Simulation summary

[transition-state theory on ωB97M-V//r²SCAN+rVV10] amorphous Si3N4 with 4.3 NH2 and 4.3 NH per nm², reaction NH2* + triazole → C2H2N3* + NH3 (triazole = 1,2,4-triazole), 1.16 nm² cell, gas at 10 Pa (remark: not checked against measurements; its edge-sharing tetrahedra may be unusually reactive; one patch of a glass that a learned potential made; the slab has a lower form): activation energy from the local Arrhenius slope for gaseous product desorption at 250 °C = 0.36 eV, log10 of the first-order rate constant for desorption of the gaseous product in s⁻¹ at 250 °C = 11.4